Simulation summary

kalicinite (KHCO3) by HSE => computed smallest valence-to-conduction band separation at the same k-point 7.20 eV
Na2CdSnS4 [I-42m, No. 121] by r2SCAN+rVV10 => computed smallest valence-to-conduction band separation at the same k-point 2.09 eV
langasite-type Sr3Ga3TaSi2O14 by HSE => computed smallest valence-to-conduction band separation at the same k-point 5.90 eV, computed fundamental gap including spin–orbit effects 5.80 eV, theoretical density 5.08 g/cm^3, E_compound − E_competing phases -14 meV atom⁻¹; vs measured: density = 5.12 g/cm³ (langasite type, single crystal, 298 K)
A-type Y2O3 [P-3m1, No. 164] by HSE => computed smallest valence-to-conduction band separation at the same k-point 6.03 eV; vs measured: Y2O3 (Ia-3): band gap = 5.6 eV (approximate value)
Hg3CdS4 [I-42m] by HSE => computed smallest valence-to-conduction band separation at the same k-point 0.82 eV
LaCuCdAs2 [P3m1, No. 156] by HSE => computed smallest valence-to-conduction band separation at the same k-point 1.25 eV, computed fundamental gap including spin–orbit effects 0.43 eV
Ga2GeO5 [P-1, No. 2] by HSE => computed smallest valence-to-conduction band separation at the same k-point 4.70 eV, computed fundamental gap including spin–orbit effects 4.61 eV
Cs2Te3 [Cmc21] by HSE => computed smallest valence-to-conduction band separation at the same k-point 1.27 eV, computed fundamental gap including spin–orbit effects 1.10 eV
LiCaAlN2 [P21/c, No. 14] by HSE => computed smallest valence-to-conduction band separation at the same k-point 4.04 eV
NiZr4O3(PO4)(P2O7)3 [P1, No. 1] by HSE => computed smallest valence-to-conduction band separation at the same k-point 2.11 eV
Ba3Al3N5 [P-1, No. 2] by HSE => computed smallest valence-to-conduction band separation at the same k-point 2.94 eV, computed fundamental gap including spin–orbit effects 2.80 eV
Ca3MoO6 [R-3] by r²SCAN => computed smallest valence-to-conduction band separation at the same k-point 2.99 eV
Lu4MnS7 [Cm] by HSE => computed smallest valence-to-conduction band separation at the same k-point 2.08 eV
Cd2SnSiP4 [I-4, No. 82] by HSE => computed smallest valence-to-conduction band separation at the same k-point 1.98 eV, computed fundamental gap including spin–orbit effects 1.97 eV, theoretical density 4.41 g/cm^3, E_compound − E_competing phases 4 meV atom⁻¹
AgCuCdGeSe4 [I-4, No. 82] by HSE => computed smallest valence-to-conduction band separation at the same k-point 1.03 eV, computed fundamental gap including spin–orbit effects 0.97 eV
Zn2GeSe4 [I-42m] by HSE => computed smallest valence-to-conduction band separation at the same k-point 2.53 eV